Calculated properties

Al-site Zn (next to 6 Al, 4 Co and 4 Cu) in Al5Cu2Ni2Co (#99) (1 out of 20) was studied in r2SCAN (remark: doubtful), where its energy of substitution equals 0.75 eV. Within SevenNet-l3i5 (machine-learned potential), the (11-20) surface of Al2Cu3Co2 (#160) (film thickness 6.5 Å) is found to have a surface energy of 1.49 J/m2. The (0 0 1) surface of Cu2Ti3O (#213) (film thickness 10.0 Å) was studied in r2SCAN, where its electronic density of states near the Fermi level (within about 0.2 eV) equals 0.926 states/eV per atom. Within HSE06, Zn2CdHgTe2Se2 (C2) is found to have a ρ of 6.151 g/cm^3, an average nearest-neighbour interatomic distance of 2.584 Å, a cell parameter a of 13.80 Å, a cell length b of 6.106 Å, a lattice constant c of 6.123 Å and a conventional unit cell angle β of 116.3 °. Within r2SCAN+D3(BJ), W3TaSe7Te (#156) is found to have a cell parameter a of 3.357 Å and a lattice constant c of 26.37 Å. The (10-10) surface of Fe3Sc2Si (#194) (film thickness 4.2 Å) was studied in PBEsol, where its surface energy equals 2.17 J/m2. Within PBEsol, a neutral missing Ag atom (site 3 of 3) in CuAg6 (#166) (Ag-rich environment, 28 atoms per supercell) is found to have a formation energy of 0.91 eV. Within rVV10, a neutral missing S atom (site 2 of 8) in TiZrHf2S8 (#156) (calculated in a cell of 36 atoms) (remark: doubtful) is found to have a M_tot per cell of 0.111 μB and a highest spin moment of any atom of 0.015 μB. Within r2SCAN, a neutral Zn-on-Y antisite in Y2Pt3ZnGa4 (P-4m2) (30-atom cell) is found to have an electronic density of states near the Fermi level (within about 0.4 eV) of 0.447 states/eV per atom. Within r2SCAN, B-site S in CrB-type niobium monoboride (#63) (1 out of 14) is found to have an energy of substitution of 2.05 eV. The (0 1 0) surface of AlGa2AsTe3 (#8) (film thickness 8.2 Å) was studied in HSE06, where its surface energy equals 0.31 J/m2. Within HSE12, Sn-site Ga in a sheet of SnInTe (1 out of 8) (remark: doubtful) is found to have a work function φ of 5.32 eV. Within EAM (force field), Ni6PtCu3Co4 (#1) is found to have a bulk modulus of 177 GPa. Within r2SCAN+D3(BJ), a 2D sheet of SnTaSe4 (#12) (layer count 2) is found to have a cleaving energy of 0.37 J/m2. A slab model of the (001) surface of Co2Mn3 (t_film ≈ 9 Å, surface ∥ parent {11-21}_hex, Ir replacing the outermost Co) was studied in PBEsol (remark: doubtful), where its work function φ equals 4.85 eV. As substituting for S (site 1 of 2) in Sc2S3 (Fddd) (1 in 24) was studied in HSE06 (remark: doubtful: it includes the strain energy of another functional's geometry), where its energy of substitution equals 3.32 eV. The (10-11) surface of V7W6 (R-3m) (12.6 Å film) was studied in HSE06, where its theoretical energy band gap equals 0.00 eV. A neutral Ti vacancy (10-fold site) in Ti3Ir2Si3 (Cmcm) (48-atom cell, from the pure elements) was studied in BEEF-vdW (remark: doubtful: it includes the strain energy of another functional's geometry), where its formation energy equals 3.14 eV. Within r2SCAN+rVV10, IrBa2O3 (#71) is found to have a ΔE_f of -2.17 eV per atom. The (1 0 0) surface of Zn2MgS2Se (#44) (film thickness 7.8 Å) was studied in HSE06, where its valence band maximum below the vacuum level equals 6.63 eV. The (1 0 1) surface of NiZr4P (#124) (film thickness 4.1 Å) was studied in r2SCAN, where its electronic density of states near the Fermi level (within about 0.2 eV) equals 0.965 states/eV per atom. Within r2SCAN+D4, the (0 1 0) surface of cesium bromodiiodide (#62) (film thickness 13.1 Å) is found to have a valence band maximum below the vacuum level of 6.00 eV. Ga-site Ti (site 3 of 6) in AlGa6P3As4 (#8) (1 out of 18) was studied in PBEsol, where its energy of substitution equals 0.71 eV. Within LDA, a neutral As-on-Nb antisite defect (site 2 of 2) in AlNb4C2As (#187) (calculated in a cell of 32 atoms) is found to have an electronic density of states near the Fermi level (within about 0.4 eV) of 0.403 states/eV per atom.